Computed values

compound, space group, system, method, remark, result
trigonal InAl2NAs2, P3m1, (0001) in-plane biaxial strain of -1%, r2SCAN meta-GGA, -, volume 19.8 Å³/atom
Ru, -, uniaxial strain ε = -2% along [1-100], MS-PBEl, doubtful, energy relative to the unstrained structure 10.09 meV atom⁻¹
tetragonal ZnGeP2, P-4m2, (001) in-plane biaxial strain of +3%, DFT-LDA, -, energy relative to the unstrained structure 13.92 meV atom⁻¹; direction-averaged in-plane stress σip (positive for tension) 3.650 GPa
tetragonal AgScGeO4, I-4, -, MACE-MPA-0 (machine-learned potential), without LO-TO splitting, highest phonon wavenumber at q = 0 (without LO–TO splitting) 763 cm-1
hexagonal Zr2NTe, P63/mmc, -, TM, -, N(E) within ~0.2 eV of EF 0.409 states/eV per atom
monoclinic Mg2BeS3, Cc, -, DFT (PBEsol), without LO-TO splitting, highest phonon wavenumber at q = 0 (without LO–TO splitting) 519 cm-1
orthorhombic Al5Bi2AsSe3, Pmm2, -, HSE12s+SOC, -, calculated bandgap 0.90 eV
cubic Li2PtH6, Fm-3m, (001) in-plane biaxial strain of +1.2%, CHGNet 0.3.0 (machine-learned potential), -, energy relative to the unstrained structure 0.127 meV atom⁻¹; direction-averaged in-plane stress σip (positive for tension) 0.201 GPa
cubic ZnY2O4, Fd-3m, -, DFT (PBEsol), -, volume 14.0 Å³/atom
rhombohedral ordered AlAs0.5Sb0.5, R3m, -, SG4, -, formation energy per atom -0.16 eV/atom
tetragonal SrCaLa4C2Sn2, I4/mmm, -, DFT (PBEsol), -, polycrystalline shear wave velocity 2.687 km/s; Debye characteristic temperature from elastic data 294.7 K
Sn2Pt2S6TeSe, Cm, -, BEEF-vdW, doubtful, orientationally averaged effective hole mass (harmonic average) 1.182 m_e